Calculated properties

Crystal, Space group, Case, Theory, Remark, Result
intermetallic RhNi2Al4, "C2/m, no. 12", -, PET-OMat-S (machine-learned potential), -, V/N 14 Å3/atom
rubidium chromium chloride RbCrCl3, "C2/c, no. 15", "(100)-oriented surface, 12.0 Å thick", PBEsol, not the ground state, net magnetic moment μ 0.8 μ_B/atom
ScGe2, Cmcm, "As substituting for Ge (next to 2 Ge and 6 Sc), 1 in 36", vdW-DF3-opt1, doubtful: it includes the strain energy of another functional's geometry, energy of substitution -0.6 eV
KNaLaNbO5, P4/nmm, "(100) surface, 8.6 Å film", r2SCAN, -, E_vac − E_CBM 1.1 eV
β′-Mg9Si5, -, "Sb at the Si position (site 1 of 3), 1 out of 10", LDA, -, average DOS within approximately ±0.4 eV of the Fermi level 0.159 states/eV per atom
intermetallic Hf4FeGa, "P4/mcc, no. 124", -, HSE06, -, average DOS within approximately ±0.4 eV of the Fermi level 0.633 states/eV per atom
Al4PAs3, "Pm, no. 6", "neutral Al on the P site, periodic cell with 32 atoms", DD-RSH-CAM, -, calculated widest gap in the density of states around E_F 0.807 eV; total magnetic moment per cell 2 Bohr magnetons; largest local spin magnetic moment μ_spin 0.213 Bohr magnetons
potassium palladium selenide K2PdSe2, "Immm, no. 71", "neutral Se on the Pd site, 35-atom supercell, referenced to the pure elements", AM05, doubtful: it includes the strain energy of another functional's geometry, formation energy E_f 0.5 eV